We ran r2SCAN meta-GGA on vanadium on the Si site in NiSi (Pnma, no. 62) (remark: not checked against measurements; it's magnetic in only some functionals) and found that its defect formation energy relative to the lowest-energy V site at the Ni-rich limit where a native defect becomes spontaneous is 0.00 eV, its defect formation energy relative to the lowest-energy V site at the Si-rich limit where a native defect becomes spontaneous is 3.20 eV and its ΔEf relative to the most stable V site (midpoint chemical potentials) is 1.09 eV.